Relaxed structures from a DFT study of CH3OH adsorbed on Mo(321) precovered with 3.0 (CH3)3CN per nm²

They can include metastable forms and reference structures, such as a clean host or a free molecule. Learned potentials proposed many of the starting structures, and made any amorphous part.

A slab (C21H49Mo99N5O), relaxed in rev-vdW-DF2 with the first 45 atoms held:
175
Lattice="13.6343 0 0 -5.9991 12.2436 0 0 0 27.5" pbc="T T F"
Mo 0 0 6
Mo 2.363 1.36 6
Mo 4.727 2.721 6
Mo 7.09 4.081 6
Mo 9.453 5.442 6
Mo -1.818 6.802 6
Mo 0.545 8.162 6
Mo 2.909 9.523 6
Mo 5.272 10.883 6
Mo 9.271 0.291 6.841
Mo 11.635 1.652 6.841
Mo 0.364 3.012 6.841
Mo 2.727 4.373 6.841
Mo 5.09 5.733 6.841
Mo 7.453 7.093 6.841
Mo -3.818 8.454 6.841
Mo -1.454 9.814 6.841
Mo 0.909 11.175 6.841
Mo 4.908 0.583 7.683
Mo 7.272 1.943 7.683
Mo 9.635 3.304 7.683
Mo -1.636 4.664 7.683
Mo 0.727 6.025 7.683
Mo 3.09 7.385 7.683
Mo 5.454 8.745 7.683
Mo 7.817 10.106 7.683
Mo -3.454 11.466 7.683
Mo 0.545 0.875 8.525
Mo 2.909 2.235 8.525
Mo 5.272 3.595 8.525
Mo 7.635 4.956 8.525
Mo 9.998 6.316 8.525
Mo -1.272 7.677 8.525
Mo 1.091 9.037 8.525
Mo 3.454 10.397 8.525
Mo 5.817 11.758 8.525
Mo 9.817 1.166 9.366
Mo 12.18 2.526 9.366
Mo 0.909 3.887 9.366
Mo 3.272 5.247 9.366
Mo 5.636 6.608 9.366
Mo 7.999 7.968 9.366
Mo -3.272 9.328 9.366
Mo -0.909 10.689 9.366
Mo 1.454 12.049 9.366
Mo 3.098 0.106 10.22
Mo 5.463 1.478 10.217
Mo 7.838 2.845 10.226
Mo 10.197 4.198 10.22
Mo -1.094 5.544 10.243
Mo 1.268 6.92 10.216
Mo 3.634 8.273 10.212
Mo 6.004 9.637 10.213
Mo -5.274 10.99 10.205
Mo 1.134 1.769 11.036
Mo 4.035 11.307 11.042
Mo 12.38 0.414 11.071
Mo 3.471 3.117 11.065
Mo 5.852 4.507 11.066
Mo 8.211 5.862 11.071
Mo -3.061 7.217 11.098
Mo -0.704 8.569 11.07
Mo 1.659 9.924 11.075
Mo 3.813 6.129 11.843
Mo 8.017 0.685 11.888
Mo 10.378 2.08 11.923
Mo -0.876 3.415 11.898
Mo 1.475 4.772 11.91
Mo 6.153 7.517 11.901
Mo 8.567 8.876 11.903
Mo -2.712 10.214 11.881
Mo -0.352 11.57 11.906
Mo 6.015 2.377 12.748
Mo 4.211 9.146 12.749
Mo 3.672 0.984 12.792
Mo 8.39 3.69 12.78
Mo -0.44 6.421 12.783
Mo 1.858 7.817 12.778
Mo 6.539 10.53 12.758
Mo -4.704 11.887 12.753
Mo 10.76 5.107 12.889
Mo 2.242 10.772 13.435
Mo 12.963 1.259 13.454
Mo 4.055 3.998 13.457
Mo 6.355 5.355 13.459
Mo 8.603 6.745 13.522
Mo -2.555 8.022 13.54
Mo 1.663 2.598 13.557
Mo -0.223 9.389 13.58
Mo 4.538 12.143 13.582
Mo 6.206 0.092 14.221
Mo 8.416 1.471 14.247
Mo 2.102 5.57 14.228
Mo 10.985 2.785 14.271
Mo -0.386 4.15 14.29
Mo 4.328 6.965 14.34
Mo 6.665 8.326 14.346
Mo -4.55 9.768 14.269
Mo -2.315 10.97 14.265
N 10.327 6.356 14.588
N 10.152 1.186 15.348
N 1.433 3.868 15.306
N -0.546 10.711 15.316
H 7.306 11.049 15.575
N 5.506 7.608 15.817
H 3.923 3.022 16.049
O 7.829 10.34 16.048
H 8.767 4.733 16.058
H -1.245 5.239 16.126
C 10.426 6.164 16.059
H -1.195 7.025 16.117
H 2.124 1.351 16.177
H 10.398 3.994 16.154
H 1.758 9.678 16.325
H 4.768 10.937 16.282
H -3.583 8.281 16.414
H 0.524 8.415 16.38
C 9.773 4.853 16.487
C -1.747 6.159 16.508
H 8.602 7.256 16.496
H 3.043 11.254 16.535
H 12.441 0.577 16.624
H 3.663 4.692 16.633
C 1.876 3.452 16.663
C -0.254 10.423 16.746
C 10.294 0.771 16.767
H 0.495 1.778 16.759
C 3.39 3.641 16.798
C 9.671 7.305 16.761
C 1.565 1.973 16.898
C 0.845 9.359 16.851
C 4.049 11.508 16.896
H 1.073 12.135 16.909
H 5.585 5.226 16.987
H -1.844 8.972 17.006
H 3.329 6.735 17.088
H -4.544 11.654 17.086
H 8.268 1.494 17.185
H 11.909 2.17 17.201
C 11.704 1.089 17.264
C 5.411 7.39 17.267
C -5.229 10.821 17.29
H 5.388 0.233 17.384
H 7.106 6.027 17.41
H -2.325 10.655 17.362
C 0.193 11.723 17.425
H 1.304 5.382 17.511
H 3.528 8.452 17.497
C -1.512 9.916 17.452
C 9.276 1.542 17.626
H 9.719 4.793 17.587
C 6.025 6.018 17.606
H -1.663 6.123 17.607
H 9.554 2.599 17.711
H 0.067 4.109 17.688
C 1.149 4.31 17.71
C 3.93 7.445 17.681
H -4.677 9.981 17.726
H 3.743 3.34 17.799
H 7.244 8.423 17.824
H 5.798 9.468 17.788
H 1.855 1.677 17.921
H 9.777 7.242 17.857
H 1.098 9.158 17.906
H 4.138 11.183 17.946
C 6.171 8.469 18.048
H 7.604 11.133 17.972
H 11.845 0.764 18.308
H -1.315 9.747 18.523
H 0.462 11.553 18.481
H 9.223 1.116 18.641
H 1.52 4.085 18.723
H 5.867 5.772 18.669
H 3.804 7.199 18.748
H 6.04 8.315 19.132

A slab (C21H49Mo99N5O), relaxed in rev-vdW-DF2 with the first 45 atoms held:
175
Lattice="13.6343 0 0 -5.9991 12.2436 0 0 0 27.5" pbc="T T F"
Mo 0 0 6
Mo 2.363 1.36 6
Mo 4.727 2.721 6
Mo 7.09 4.081 6
Mo 9.453 5.442 6
Mo -1.818 6.802 6
Mo 0.545 8.162 6
Mo 2.909 9.523 6
Mo 5.272 10.883 6
Mo 9.271 0.291 6.841
Mo 11.635 1.652 6.841
Mo 0.364 3.012 6.841
Mo 2.727 4.373 6.841
Mo 5.09 5.733 6.841
Mo 7.453 7.093 6.841
Mo -3.818 8.454 6.841
Mo -1.454 9.814 6.841
Mo 0.909 11.175 6.841
Mo 4.908 0.583 7.683
Mo 7.272 1.943 7.683
Mo 9.635 3.304 7.683
Mo -1.636 4.664 7.683
Mo 0.727 6.025 7.683
Mo 3.09 7.385 7.683
Mo 5.454 8.745 7.683
Mo 7.817 10.106 7.683
Mo -3.454 11.466 7.683
Mo 0.545 0.875 8.525
Mo 2.909 2.235 8.525
Mo 5.272 3.595 8.525
Mo 7.635 4.956 8.525
Mo 9.998 6.316 8.525
Mo -1.272 7.677 8.525
Mo 1.091 9.037 8.525
Mo 3.454 10.397 8.525
Mo 5.817 11.758 8.525
Mo 9.817 1.166 9.366
Mo 12.18 2.526 9.366
Mo 0.909 3.887 9.366
Mo 3.272 5.247 9.366
Mo 5.636 6.608 9.366
Mo 7.999 7.968 9.366
Mo -3.272 9.328 9.366
Mo -0.909 10.689 9.366
Mo 1.454 12.049 9.366
Mo 3.097 0.106 10.218
Mo 5.463 1.479 10.216
Mo 7.838 2.844 10.225
Mo 10.197 4.197 10.216
Mo -1.092 5.544 10.24
Mo 1.268 6.921 10.217
Mo 3.633 8.273 10.214
Mo 6.003 9.637 10.215
Mo -5.273 10.99 10.204
Mo 1.134 1.77 11.034
Mo 4.034 11.307 11.046
Mo 12.38 0.413 11.07
Mo 3.47 3.119 11.065
Mo 5.851 4.508 11.066
Mo 8.21 5.861 11.068
Mo -3.06 7.217 11.099
Mo -0.705 8.569 11.073
Mo 1.658 9.924 11.08
Mo 3.812 6.133 11.846
Mo 8.019 0.683 11.89
Mo 10.382 2.079 11.92
Mo -0.871 3.419 11.89
Mo 1.476 4.774 11.913
Mo 6.154 7.519 11.901
Mo 8.57 8.873 11.901
Mo -2.714 10.212 11.881
Mo -0.354 11.571 11.901
Mo 6.014 2.381 12.745
Mo 3.67 0.987 12.785
Mo 8.389 3.687 12.773
Mo -0.439 6.425 12.787
Mo 1.857 7.821 12.789
Mo 4.21 9.15 12.753
Mo 6.543 10.533 12.759
Mo -4.704 11.887 12.751
Mo 10.759 5.103 12.874
Mo 12.97 1.265 13.449
Mo 2.243 10.772 13.446
Mo 4.055 4.001 13.458
Mo 6.355 5.356 13.456
Mo 8.606 6.742 13.519
Mo 1.661 2.603 13.561
Mo -2.556 8.012 13.552
Mo -0.225 9.392 13.592
Mo 4.534 12.142 13.594
Mo 6.195 0.101 14.204
Mo 8.421 1.472 14.247
Mo 2.105 5.575 14.237
Mo 10.992 2.781 14.253
Mo -0.386 4.165 14.291
Mo 4.329 6.969 14.343
Mo 6.674 8.328 14.337
Mo -4.546 9.755 14.276
Mo -2.321 10.971 14.256
N 10.324 6.328 14.584
N 10.17 1.208 15.348
N 1.435 3.868 15.308
N -0.563 10.733 15.316
H 7.495 11.208 15.557
N 5.516 7.621 15.811
H 9.964 3.943 16.009
C 10.407 6.083 16.048
H -1.088 6.578 16.045
H 2.291 1.365 16.133
H 3.96 3.161 16.074
H -1.482 4.809 16.13
H 8.527 4.97 16.075
O 7.917 10.456 16.067
C 9.559 4.877 16.448
H 1.849 10.815 16.431
H 3.837 11.001 16.401
C -1.777 5.835 16.473
H -3.291 8.223 16.453
H 1.326 9.117 16.474
H 5.557 11.364 16.545
H 0.612 1.659 16.641
H 8.768 7.403 16.55
C 1.876 3.433 16.661
H 3.579 4.782 16.728
C 10.287 0.864 16.791
C 1.658 1.929 16.841
C 3.371 3.71 16.837
C 9.84 7.304 16.79
C -0.277 10.558 16.763
H 12.374 1.43 16.911
H -1.075 8.546 16.857
C 1.176 10.106 16.937
H 6.06 0.47 17.008
H 8.13 0.688 17.016
H 5.558 5.259 17.003
C 4.566 11.612 16.953
H 3.328 6.834 17.137
H -4.226 11.556 17.051
C 5.432 7.431 17.266
H -2.247 9.818 17.291
C -5.085 10.913 17.286
C 11.437 1.637 17.446
H 8.762 2.314 17.386
H 11.264 2.724 17.421
H 7.091 6.035 17.435
C -1.196 9.505 17.378
H -1.594 12.184 17.375
C 8.965 1.236 17.478
H 9.551 4.751 17.544
H 3.585 8.556 17.486
C -0.532 11.903 17.467
H 1.174 5.293 17.559
H -1.669 5.818 17.569
C 6.009 6.046 17.62
H 0.016 3.938 17.68
C 1.082 4.207 17.722
C 3.96 7.544 17.697
H 3.723 3.384 17.831
H 7.309 8.408 17.759
H 5.902 9.5 17.757
H -4.746 10.018 17.82
H 1.918 1.624 17.869
H 9.958 7.203 17.881
H 7.815 11.455 17.901
C 6.245 8.492 18.016
H 1.457 10.051 18.002
H 4.537 11.323 18.017
H -0.964 9.359 18.446
H 11.558 1.334 18.5
H -0.272 11.849 18.536
H 8.988 0.979 18.55
H 1.455 3.973 18.732
H 5.836 5.813 18.684
H 3.843 7.339 18.774
H 6.142 8.351 19.104

A slab (C21H49Mo99N5O), relaxed in rev-vdW-DF2 with the first 45 atoms held:
175
Lattice="13.6343 0 0 -5.9991 12.2436 0 0 0 27.5" pbc="T T F"
Mo 0 0 6
Mo 2.363 1.36 6
Mo 4.727 2.721 6
Mo 7.09 4.081 6
Mo 9.453 5.442 6
Mo -1.818 6.802 6
Mo 0.545 8.162 6
Mo 2.909 9.523 6
Mo 5.272 10.883 6
Mo 9.271 0.291 6.841
Mo 11.635 1.652 6.841
Mo 0.364 3.012 6.841
Mo 2.727 4.373 6.841
Mo 5.09 5.733 6.841
Mo 7.453 7.093 6.841
Mo -3.818 8.454 6.841
Mo -1.454 9.814 6.841
Mo 0.909 11.175 6.841
Mo 4.908 0.583 7.683
Mo 7.272 1.943 7.683
Mo 9.635 3.304 7.683
Mo -1.636 4.664 7.683
Mo 0.727 6.025 7.683
Mo 3.09 7.385 7.683
Mo 5.454 8.745 7.683
Mo 7.817 10.106 7.683
Mo -3.454 11.466 7.683
Mo 0.545 0.875 8.525
Mo 2.909 2.235 8.525
Mo 5.272 3.595 8.525
Mo 7.635 4.956 8.525
Mo 9.998 6.316 8.525
Mo -1.272 7.677 8.525
Mo 1.091 9.037 8.525
Mo 3.454 10.397 8.525
Mo 5.817 11.758 8.525
Mo 9.817 1.166 9.366
Mo 12.18 2.526 9.366
Mo 0.909 3.887 9.366
Mo 3.272 5.247 9.366
Mo 5.636 6.608 9.366
Mo 7.999 7.968 9.366
Mo -3.272 9.328 9.366
Mo -0.909 10.689 9.366
Mo 1.454 12.049 9.366
Mo 3.096 0.106 10.22
Mo 5.462 1.479 10.215
Mo 7.838 2.844 10.225
Mo 10.198 4.196 10.214
Mo -1.091 5.543 10.239
Mo 1.269 6.921 10.217
Mo 3.635 8.273 10.213
Mo 6.005 9.637 10.215
Mo -5.273 10.989 10.204
Mo 1.133 1.77 11.033
Mo 4.035 11.307 11.044
Mo 12.381 0.414 11.068
Mo 3.467 3.119 11.066
Mo 5.851 4.509 11.066
Mo 8.212 5.86 11.069
Mo -3.059 7.215 11.1
Mo -0.705 8.569 11.073
Mo 1.658 9.924 11.079
Mo 3.815 6.131 11.847
Mo 8.016 0.683 11.887
Mo 10.384 2.077 11.92
Mo -0.868 3.421 11.892
Mo 1.477 4.776 11.911
Mo 6.16 7.519 11.902
Mo 8.573 8.872 11.902
Mo -2.717 10.209 11.883
Mo -0.358 11.571 11.9
Mo 6.009 2.384 12.742
Mo 4.211 9.152 12.748
Mo 3.665 0.988 12.783
Mo 8.389 3.685 12.772
Mo -0.437 6.426 12.787
Mo 1.861 7.824 12.786
Mo 6.547 10.534 12.757
Mo -4.703 11.891 12.753
Mo 10.761 5.096 12.872
Mo 2.241 10.77 13.442
Mo 12.974 1.271 13.453
Mo 4.059 4.005 13.465
Mo 6.358 5.359 13.458
Mo 8.614 6.736 13.525
Mo 1.657 2.611 13.574
Mo -2.556 8.004 13.557
Mo -0.226 9.389 13.589
Mo 4.534 12.141 13.584
Mo 6.191 0.099 14.201
Mo 8.41 1.472 14.242
Mo 2.119 5.596 14.23
Mo 10.991 2.773 14.253
Mo -0.38 4.18 14.293
Mo 4.342 6.978 14.347
Mo 6.679 8.337 14.333
Mo -4.548 9.754 14.284
Mo -2.321 10.968 14.255
N 10.337 6.307 14.587
N 10.155 1.192 15.333
N 1.457 3.882 15.298
N -0.562 10.729 15.314
H 7.57 11.326 15.513
N 5.502 7.69 15.813
H 9.899 3.921 15.989
C 10.431 6.047 16.049
H -1.05 6.481 16.018
H 3.359 2.03 16.112
H 4.036 3.68 16.104
H -1.493 4.714 16.133
H 8.512 5.008 16.117
O 7.978 10.594 16.063
H 3.805 10.967 16.326
H 1.352 9.124 16.442
H 1.85 10.829 16.419
C 9.551 4.865 16.456
C -1.754 5.758 16.46
H -3.223 8.187 16.455
H 5.529 11.308 16.471
C 3.344 2.997 16.64
H 8.829 7.391 16.569
H 0.889 1.685 16.687
C 1.925 3.58 16.679
C 10.272 0.813 16.765
C 9.9 7.277 16.799
H -1.035 8.514 16.822
C -0.267 10.538 16.758
H 12.362 1.323 16.868
C 1.19 10.104 16.919
C 4.541 11.556 16.889
H -4.158 11.788 16.925
H 6.035 0.452 17.031
H 8.11 0.681 16.994
H 2.59 5.614 17.031
H 3.222 7.449 17.126
H 4.948 5.439 17.176
C -4.976 11.114 17.227
C 0.989 2.568 17.334
H 6.678 5.81 17.344
C 5.399 7.572 17.275
H -2.222 9.761 17.289
C 11.439 1.552 17.417
H 8.786 2.275 17.421
H 11.289 2.642 17.399
C -1.166 9.462 17.362
H -1.605 12.131 17.408
C 8.962 1.189 17.472
H -0.007 3.01 17.476
H 9.571 4.725 17.55
C 1.915 4.878 17.495
H 0.903 5.311 17.527
H 3.834 9.061 17.523
C -0.538 11.868 17.483
H -1.635 5.752 17.557
H 3.743 2.855 17.658
C 5.669 6.109 17.667
C 3.984 7.99 17.707
H 7.441 8.186 17.747
H 6.267 9.524 17.691
H -4.571 10.25 17.768
H 10.027 7.174 17.889
H 4.518 11.243 17.946
H -5.696 11.646 17.867
C 6.41 8.478 17.989
H 1.478 10.038 17.981
H 1.373 2.254 18.319
H -0.922 9.301 18.425
H 8.983 0.891 18.533
H 11.565 1.24 18.468
H 2.258 4.706 18.528
H -0.266 11.802 18.55
H 5.593 5.976 18.759
H 3.82 7.788 18.778
H 6.281 8.402 19.081

A slab (C21H49Mo99N5O), relaxed in rev-vdW-DF2 with the first 45 atoms held:
175
Lattice="13.6343 0 0 -5.9991 12.2436 0 0 0 27.5" pbc="T T F"
Mo 0 0 6
Mo 2.363 1.36 6
Mo 4.727 2.721 6
Mo 7.09 4.081 6
Mo 9.453 5.442 6
Mo -1.818 6.802 6
Mo 0.545 8.162 6
Mo 2.909 9.523 6
Mo 5.272 10.883 6
Mo 9.271 0.291 6.841
Mo 11.635 1.652 6.841
Mo 0.364 3.012 6.841
Mo 2.727 4.373 6.841
Mo 5.09 5.733 6.841
Mo 7.453 7.093 6.841
Mo -3.818 8.454 6.841
Mo -1.454 9.814 6.841
Mo 0.909 11.175 6.841
Mo 4.908 0.583 7.683
Mo 7.272 1.943 7.683
Mo 9.635 3.304 7.683
Mo -1.636 4.664 7.683
Mo 0.727 6.025 7.683
Mo 3.09 7.385 7.683
Mo 5.454 8.745 7.683
Mo 7.817 10.106 7.683
Mo -3.454 11.466 7.683
Mo 0.545 0.875 8.525
Mo 2.909 2.235 8.525
Mo 5.272 3.595 8.525
Mo 7.635 4.956 8.525
Mo 9.998 6.316 8.525
Mo -1.272 7.677 8.525
Mo 1.091 9.037 8.525
Mo 3.454 10.397 8.525
Mo 5.817 11.758 8.525
Mo 9.817 1.166 9.366
Mo 12.18 2.526 9.366
Mo 0.909 3.887 9.366
Mo 3.272 5.247 9.366
Mo 5.636 6.608 9.366
Mo 7.999 7.968 9.366
Mo -3.272 9.328 9.366
Mo -0.909 10.689 9.366
Mo 1.454 12.049 9.366
Mo 3.099 0.116 10.222
Mo 5.474 1.48 10.227
Mo 7.835 2.835 10.216
Mo 10.179 4.181 10.236
Mo -1.096 5.559 10.218
Mo 1.269 6.908 10.21
Mo 3.636 8.279 10.212
Mo 5.995 9.632 10.196
Mo -5.261 10.989 10.222
Mo 12.407 0.412 11.04
Mo 1.664 9.941 11.033
Mo 1.107 1.757 11.074
Mo 3.488 3.145 11.068
Mo 5.848 4.496 11.063
Mo 8.209 5.858 11.093
Mo -3.073 7.21 11.064
Mo -0.711 8.561 11.08
Mo 4.014 11.3 11.062
Mo 1.452 4.768 11.85
Mo 8.018 0.718 11.909
Mo 10.407 2.052 11.899
Mo -0.885 3.413 11.914
Mo 3.795 6.158 11.899
Mo 6.189 7.506 11.874
Mo 8.555 8.86 11.894
Mo -2.723 10.206 11.917
Mo -0.346 11.566 11.898
Mo 1.842 7.786 12.746
Mo 6.559 10.527 12.716
Mo 3.658 1.014 12.76
Mo 6.029 2.318 12.779
Mo 10.83 5.064 12.78
Mo -0.502 6.453 12.779
Mo 4.18 9.182 12.761
Mo -4.698 11.862 12.809
Mo 8.395 3.748 12.861
Mo -0.123 9.408 13.449
Mo 1.699 2.645 13.468
Mo 3.994 3.997 13.458
Mo 6.252 5.377 13.511
Mo 8.709 6.66 13.537
Mo 2.166 10.774 13.549
Mo 4.625 12.143 13.465
Mo 12.921 1.255 13.602
Mo -2.611 8.025 13.589
Mo 8.624 1.425 14.23
Mo -0.239 4.234 14.233
Mo -2.143 10.989 14.226
Mo 6.077 0.093 14.273
Mo 10.878 2.834 14.297
Mo 4.351 7.02 14.329
Mo 6.631 8.336 14.262
Mo -4.664 9.64 14.27
Mo 1.991 5.627 14.358
N 7.968 4.969 14.573
N -0.941 2.536 15.321
N -2.868 9.319 15.297
N 1.886 12.033 15.316
H 6.877 10.779 15.485
N 3.156 6.382 15.802
H 7.373 2.628 15.915
O 7.248 9.951 15.922
C 8.041 4.708 16.033
H 10.205 5.057 16.022
H 9.69 3.303 16.103
H 6.067 3.794 16.089
H -0.368 8.921 16.086
H 3.883 10.258 16.09
H 1.018 0.825 16.231
H -1.165 7.344 16.25
H 4.379 11.969 16.207
H 1.619 2.5 16.258
C 7.095 3.574 16.419
C 9.473 4.352 16.449
H 8.135 6.842 16.455
H 1.548 9.617 16.463
H 6.51 6.133 16.556
C -0.508 2.311 16.727
C -1.091 8.351 16.692
C -2.456 9.037 16.695
C 3.757 11.185 16.674
C 2.293 11.627 16.687
C 0.936 1.788 16.76
C 7.572 5.96 16.789
H -3.456 7.128 16.835
H 12.262 0.337 16.858
H 0.032 4.397 16.969
H -1.727 11.081 16.989
C 1.44 10.458 17.165
H 0.381 10.745 17.208
C 3.152 6.375 17.271
C 12.215 1.289 17.405
H 8.768 1.401 17.379
H 11.168 1.629 17.399
H 2.878 4.216 17.378
H 4.58 4.732 17.403
H 1.007 6.008 17.356
C -3.434 8.083 17.377
H 9.187 8.501 17.393
C 7.071 9.945 17.369
H 7.108 3.401 17.507
C -0.593 3.644 17.481
H -1.627 4.019 17.506
H 9.585 4.324 17.546
H 5.147 7.245 17.486
H 1.464 7.717 17.468
H 3.823 8.435 17.46
C -2.418 10.366 17.47
H -3.417 10.832 17.477
H 6.057 10.281 17.608
C 8.118 0.557 17.659
H 7.074 0.908 17.658
H -0.693 8.261 17.715
H 7.202 8.91 17.704
H 4.113 11.022 17.706
H 1.287 1.66 17.798
C 3.572 4.98 17.762
C 1.743 6.704 17.778
C 4.118 7.439 17.818
H 7.82 10.599 17.837
H 7.689 5.842 17.88
H 1.755 10.125 18.168
H 12.523 1.116 18.449
H -3.125 7.889 18.417
H -0.226 3.547 18.516
H -2.091 10.214 18.511
H 8.38 0.247 18.683
H 3.571 4.939 18.864
H 1.695 6.643 18.878
H 4.104 7.443 18.921

A slab (C20H45Mo99N5), relaxed in rev-vdW-DF2 with the first 45 atoms held:
169
Lattice="13.6343 0 0 -5.9991 12.2436 0 0 0 27.5" pbc="T T F"
Mo 0 0 6
Mo 2.363 1.36 6
Mo 4.727 2.721 6
Mo 7.09 4.081 6
Mo 9.453 5.442 6
Mo -1.818 6.802 6
Mo 0.545 8.162 6
Mo 2.909 9.523 6
Mo 5.272 10.883 6
Mo 9.271 0.291 6.841
Mo 11.635 1.652 6.841
Mo 0.364 3.012 6.841
Mo 2.727 4.373 6.841
Mo 5.09 5.733 6.841
Mo 7.453 7.093 6.841
Mo -3.818 8.454 6.841
Mo -1.454 9.814 6.841
Mo 0.909 11.175 6.841
Mo 4.908 0.583 7.683
Mo 7.272 1.943 7.683
Mo 9.635 3.304 7.683
Mo -1.636 4.664 7.683
Mo 0.727 6.025 7.683
Mo 3.09 7.385 7.683
Mo 5.454 8.745 7.683
Mo 7.817 10.106 7.683
Mo -3.454 11.466 7.683
Mo 0.545 0.875 8.525
Mo 2.909 2.235 8.525
Mo 5.272 3.595 8.525
Mo 7.635 4.956 8.525
Mo 9.998 6.316 8.525
Mo -1.272 7.677 8.525
Mo 1.091 9.037 8.525
Mo 3.454 10.397 8.525
Mo 5.817 11.758 8.525
Mo 9.817 1.166 9.366
Mo 12.18 2.526 9.366
Mo 0.909 3.887 9.366
Mo 3.272 5.247 9.366
Mo 5.636 6.608 9.366
Mo 7.999 7.968 9.366
Mo -3.272 9.328 9.366
Mo -0.909 10.689 9.366
Mo 1.454 12.049 9.366
Mo 3.098 0.107 10.218
Mo 5.463 1.478 10.218
Mo 7.838 2.844 10.226
Mo 10.198 4.197 10.219
Mo -1.09 5.544 10.242
Mo 1.268 6.92 10.218
Mo 3.632 8.27 10.215
Mo 6.003 9.637 10.212
Mo -5.276 10.993 10.204
Mo 1.135 1.771 11.036
Mo 4.032 11.304 11.037
Mo 12.377 0.414 11.064
Mo 3.473 3.119 11.064
Mo 5.853 4.508 11.068
Mo 8.214 5.858 11.072
Mo -3.057 7.215 11.097
Mo -0.702 8.571 11.075
Mo 1.656 9.923 11.079
Mo 3.813 6.131 11.849
Mo 8.015 0.687 11.888
Mo 10.378 2.08 11.92
Mo -0.872 3.412 11.901
Mo 1.481 4.774 11.916
Mo 6.161 7.517 11.903
Mo 8.565 8.875 11.902
Mo -2.715 10.22 11.883
Mo -0.355 11.57 11.91
Mo 4.208 9.147 12.743
Mo -4.713 11.899 12.74
Mo 3.666 0.987 12.782
Mo 6.015 2.376 12.751
Mo 8.392 3.687 12.784
Mo -0.437 6.423 12.789
Mo 1.858 7.815 12.791
Mo 6.54 10.546 12.769
Mo 10.767 5.104 12.883
Mo 12.962 1.26 13.448
Mo 2.231 10.773 13.435
Mo 4.056 4.003 13.461
Mo 6.357 5.353 13.466
Mo 8.614 6.724 13.528
Mo -2.549 8.016 13.534
Mo 1.67 2.603 13.556
Mo -0.235 9.398 13.597
Mo 4.529 12.145 13.557
Mo 6.204 0.099 14.22
Mo 2.114 5.57 14.249
Mo -4.615 9.715 14.222
Mo -2.344 10.983 14.25
Mo 8.423 1.472 14.25
Mo 10.993 2.786 14.273
Mo -0.38 4.15 14.288
Mo 4.336 6.97 14.347
Mo 6.691 8.36 14.324
N 10.343 6.343 14.584
N 10.181 1.161 15.326
N 1.43 3.855 15.309
N -0.585 10.743 15.314
N 5.519 7.684 15.792
H 8.899 4.613 16.043
H 2.404 1.367 16.07
H -1.137 5.39 16.088
C 10.457 6.153 16.056
H -1.242 7.165 16.139
H 4.563 10.813 16.137
H 3.961 3.292 16.19
H 10.585 3.986 16.167
H 12.48 0.183 16.427
H -3.677 8.244 16.447
H 0.693 1.525 16.525
C 9.89 4.801 16.481
C -1.72 6.244 16.503
H 8.575 7.134 16.478
H 0.383 8.485 16.53
H 1.642 9.722 16.475
H 2.904 11.338 16.506
C 10.381 0.669 16.716
C 1.833 3.386 16.665
C 1.708 1.859 16.771
C 9.633 7.238 16.763
C -0.367 10.52 16.77
C 3.955 11.446 16.809
C 3.292 3.766 16.934
H 3.425 4.856 16.87
H 0.991 12.224 16.928
H 12.185 1.836 17.039
H -2 9.112 17.022
C 0.703 9.442 16.973
C 11.856 0.787 17.107
H 5.286 0.366 17.294
H 8.477 1.555 17.335
H 5.432 5.441 17.266
H 3.388 7.005 17.302
C 5.483 7.624 17.259
H -2.477 10.816 17.256
H 7.064 6.12 17.407
H 3.63 8.762 17.408
C -1.676 10.076 17.429
C 0.074 11.845 17.41
H 6.008 9.727 17.518
H -0.122 3.776 17.553
H 9.826 4.737 17.58
H 1.006 5.159 17.628
H -1.631 6.181 17.599
H 7.402 8.628 17.558
C 9.523 1.507 17.679
C 0.93 4.063 17.707
C 6.019 6.254 17.716
C 4.029 7.792 17.733
H 1.953 1.522 17.793
H 9.905 2.532 17.755
H 4.064 11.073 17.84
H 3.609 3.432 17.936
H 9.72 7.162 17.859
C 6.352 8.743 17.86
H 0.907 9.283 18.045
H 12.022 0.435 18.139
H -1.544 9.966 18.518
H 0.282 11.718 18.485
H 9.532 1.062 18.686
H 1.223 3.764 18.726
H 5.966 6.166 18.813
H 3.963 7.73 18.831
H 6.306 8.717 18.96
